DFT results

TlAg₂RuBr₈ (P2/m) by hybrid DFT (HSE06) → largest unsigned sphere-projected magnetic moment among ruthenium sites 0.75 Bohr magnetons
Cr₅MnRh₆ (Cmmm) by DFT (r2SCAN) → EFG Vzz (Mn) -0.88 ×10²¹ V/m², electric field gradient asymmetry η at the manganese nucleus 0.17, absolute value of eQV_zz/h at the manganese nucleus 7.03 MHz, Mn NQR frequency ν_NQR (highest line) 2.10 MHz
Hf₂PdAu₆ (C2/m) by DFT (r2SCAN) → cell volume per atom 18 A^3/atom
Ba₃Mg₇Pt₄ (C2/m) by DFT (r2SCAN) → ωp 3.08 eV, root-mean-square Fermi velocity 4.70 ×10⁵ m/s, ρλ 26.1 ×10⁻¹⁶ Ω m², minimum plasma frequency 2.62 eV, ωp,max 3.39 eV, ρ0λ along the best axis 21.7 ×10⁻¹⁶ Ω m²
CaMg14Ga (Amm2) by DFT (r2SCAN) → stiffness matrix element C11 71.1 GPa, stiffness matrix element C12 17.9 GPa, stiffness matrix element C13 22.7 GPa, stiffness matrix element C22 72.8 GPa, stiffness matrix element C23 29.4 GPa, stiffness matrix element C33 60.8 GPa
TlSmTe₂ (R3̄m) by hybrid DFT (HSE06) (remark: 4f levels left out) → calculated VBM–CBM gap 0.9 eV
Sr4Th3PuN8 (R-3m) by DFT (r2SCAN) → mh* (ab plane) 0.48 m_e, c-axis hole mass mh,c 1.8 m_e
MgAg₅Sb (P4/mmm) by DFT (r2SCAN) → ΔEf 0.0 eV/atom